interstitial O in amorphous In-Ga-Zn oxide (In:Ga:Zn = 1:3:2), mean over sites by HSE06 (remark: a learned potential made the glass; not checked against measurements; it may sooner change its charge at most sites; a lower hop is often missed) → lowest single-hop barrier (charge 0, the O-O bond passes to another pair of O) 1.45 eV
Cl_i in low-density a-InGaZnO4 (ρ = 5.24 g/cm³), avg. over sites by HSE06 (relaxed in HSE06) (remark: a learned potential made the glass; not checked against measurements; a lower hop is often missed; one hop doesn't show how mobile it is) → lowest single-hop migration barrier of Cl, charge -1 0.63 eV